First-principles data

According to r²SCAN-D4//PBE0-D3(BJ), the gas-phase reaction ScH3 → ScH2 + H (remark: not checked against measurements) has a bond strength as the dissociation enthalpy at T = 298 K of 284.9 kJ mol⁻¹.